{"formula": "ZnAl2SnP4", "sg": "I-4", "xc": "DFT (r2SCAN)", "enthalpy of formation [eV per atom]": -0.51}
{"formula": "antifluorite dimagnesium stannide", "xc": "r2SCANh", "enthalpy of formation [eV per atom]": -0.28, "measured": "formation enthalpy -80.5 kJ/mol (CaF2 type (C1), 298 K)"}
{"formula": "Li2Zr7S9", "sg": "P3m1", "xc": "DFT (PBEsol)", "enthalpy of formation [eV per atom]": -1.72}
{"formula": "diindium sulfide", "sg": "P-3m1", "xc": "hybrid DFT (HSE06)", "enthalpy of formation [eV per atom]": -0.30}
{"formula": "Y9Sn4Se10", "sg": "C2/m", "xc": "DFT (r2SCAN)", "enthalpy of formation [eV per atom]": -1.77}
{"formula": "ordered Hf0.5Zr2.5N2", "sg": "C2/m", "xc": "DFT (r2SCAN)", "enthalpy of formation [eV per atom]": -1.56}
{"formula": "Rb2KAg9Au6", "sg": "P6/mmm", "xc": "DFT (r2SCAN)", "enthalpy of formation [eV per atom]": -0.12}
{"formula": "tricopper germanide", "sg": "P6_3cm", "xc": "DFT (r2SCAN)", "enthalpy of formation [eV per atom]": 0.04}
{"formula": "L10 FePd", "sg": "P4/mmm", "xc": "DFT (r2SCAN)", "enthalpy of formation [eV per atom]": -0.12}
{"formula": "Ti4AlC3", "sg": "P6_3/mmc", "xc": "DFT (r2SCAN)", "enthalpy of formation [eV per atom]": -0.91}
{"formula": "Ca4ZnAl2Si3Te2", "sg": "P6_3/mmc", "xc": "hybrid DFT (HSE06)", "enthalpy of formation [eV per atom]": -0.84}
{"formula": "CuAlSi2P4", "sg": "I-4", "xc": "DFT (r2SCAN)", "enthalpy of formation [eV per atom]": -0.41}